CaPdZn2Ge (Imm2) by r²SCAN => shear modulus of elasticity 22.3 GPa, Young's modulus 61.1 GPa, Poisson's ratio 0.37, crystal density 6.26 g/cm^3, B 76.3 GPa, Ranganathan–Ostoja-Starzewski anisotropy index 0.68
Sr₄Rh₂Zn₃ (C2/m, #12) by r²SCAN => shear modulus of elasticity 17.3 GPa, Young's modulus 44.3 GPa, Poisson's ratio 0.28, crystal density 5.17 g/cm^3, B 33.0 GPa, Ranganathan–Ostoja-Starzewski anisotropy index 0.75
CuSb2F12 (P-1) by r2SCAN+rVV10 => shear modulus of elasticity 16.4 GPa, Young's modulus 41.4 GPa, Poisson's ratio 0.26, crystal density 4.66 g/cm^3, B 27.8 GPa, Ranganathan–Ostoja-Starzewski anisotropy index 0.97
Mg₂Co₃O₈ (P6₃mc, #186) by r2SCAN+U => shear modulus of elasticity 71.5 GPa, Young's modulus 187 GPa, Poisson's ratio 0.31, crystal density 4.60 g/cm^3, B 160 GPa, Ranganathan–Ostoja-Starzewski anisotropy index 0.45